DFT results

| formula | space group | theory | result |
|---|---|---|---|
| Ga₂InN₃ | #36 | r2SCAN meta-GGA | 5s orbital population per In atom (occupied states) 0.8; VBM-referenced center of mass of the occupied In 5s partial DOS -5.54 eV; 5p orbital population per In atom (occupied states) 0.9; VBM-referenced center of mass of the occupied In 5p partial DOS -2.93 eV; 4s orbital population per Ga atom (occupied states) 0.7; VBM-referenced center of mass of the occupied Ga 4s partial DOS -7.31 eV |
| InPd₈Sr₃ | #160 | r2SCAN meta-GGA | 4d orbital population per Pd atom (occupied states) 9.5; occupied Pd 4d band centre relative to EF -2.54 eV; 5s orbital population per In atom (occupied states) 1.5; occupied In 5s band centre relative to EF -4.84 eV; 5p orbital population per In atom (occupied states) 1.8; occupied In 5p band centre relative to EF -3.02 eV |
| ordered Ba₀.₈Sr₀.₂Au | #123 | r2SCAN meta-GGA | 5p orbital population per Ba atom (occupied states) 6.0; occupied Ba 5p band centre relative to EF -14.33 eV; 5d orbital population per Au atom (occupied states) 9.9; occupied Au 5d band centre relative to EF -4.58 eV |
| Fe₂PO₄Cl | #15 | r²SCAN+U | 3d orbital population per Fe atom (occupied states) 6.2; VBM-referenced center of mass of the occupied Fe 3d partial DOS -3.36 eV; 3p orbital population per P atom (occupied states) 1.0; VBM-referenced center of mass of the occupied P 3p partial DOS -6.53 eV; 2p orbital population per O atom (occupied states) 5.1; VBM-referenced center of mass of the occupied O 2p partial DOS -4.33 eV |
| Ga₁₆Ni₇Ti₆ | #225 | r2SCAN meta-GGA | 4p orbital population per Ga atom (occupied states) 2.3; occupied Ga 4p band centre relative to EF -4.20 eV |
| Co₁₁Tb₃B₄ | #191 | r2SCAN meta-GGA | 5d orbital population per Tb atom (occupied states) 2.4; occupied Tb 5d band centre relative to EF -2.88 eV; 3d orbital population per Co atom (occupied states) 7.8; occupied Co 3d band centre relative to EF -2.46 eV; 2p orbital population per B atom (occupied states) 2.7; occupied B 2p band centre relative to EF -4.04 eV |
| TcCu₂Cl₆ | #148 | r²SCAN+rVV10 | 3d orbital population per Cu atom (occupied states) 9.7; VBM-referenced center of mass of the occupied Cu 3d partial DOS -0.72 eV; 4d orbital population per Tc atom (occupied states) 5.2; VBM-referenced center of mass of the occupied Tc 4d partial DOS -3.43 eV; 3p orbital population per Cl atom (occupied states) 5.4; VBM-referenced center of mass of the occupied Cl 3p partial DOS -3.77 eV |
| Pd₃NiGe₂ | #72 | r2SCAN meta-GGA | 4p orbital population per Ge atom (occupied states) 2.8; occupied Ge 4p band centre relative to EF -4.54 eV |
| SmP₃O₉ (samarium metaphosphate) | #20 | r2SCAN meta-GGA | 5d orbital population per Sm atom (occupied states) 1.1; VBM-referenced center of mass of the occupied Sm 5d partial DOS -3.74 eV; 3p orbital population per P atom (occupied states) 1.1; VBM-referenced center of mass of the occupied P 3p partial DOS -5.90 eV; 2p orbital population per O atom (occupied states) 5.0; VBM-referenced center of mass of the occupied O 2p partial DOS -3.02 eV |
| ZrHfGeC | #187 | r2SCAN meta-GGA | 5d orbital population per Hf atom (occupied states) 2.9; 4d orbital population per Zr atom (occupied states) 3.0; occupied Zr 4d band centre relative to EF -2.84 eV; 4s orbital population per Ge atom (occupied states) 1.4; occupied Ge 4s band centre relative to EF -8.72 eV; 4p orbital population per Ge atom (occupied states) 2.8 |
| Sn₄Zn₃CuSr₂ | #115 | r2SCAN meta-GGA | 3d orbital population per Cu atom (occupied states) 9.8; occupied Cu 3d band centre relative to EF -2.85 eV; 3d orbital population per Zn atom (occupied states) 10; occupied Zn 3d band centre relative to EF -7.70 eV; 5s orbital population per Sn atom (occupied states) 1.7; occupied Sn 5s band centre relative to EF -7.41 eV |
| Ga₂CuMgSc₄ | #166 | r2SCAN meta-GGA | 3d orbital population per Sc atom (occupied states) 1.9; occupied Sc 3d band centre relative to EF -1.74 eV; 3d orbital population per Cu atom (occupied states) 9.7; occupied Cu 3d band centre relative to EF -3.37 eV; 4s orbital population per Ga atom (occupied states) 1.3; occupied Ga 4s band centre relative to EF -6.69 eV |